| Formula | Space group | System | Theory | Result |
|---|---|---|---|---|
| trirutile-type MgBi2O6 | - | uniaxial strain ε = +3% along [001] | AM05 | energy relative to the unstrained cell 6.783 meV/atom; uniaxial stress, positive in tension 5.691 GPa |
| MgPb4S5 | No. 166 | - | PBE0 | volume 25 Å³/atom |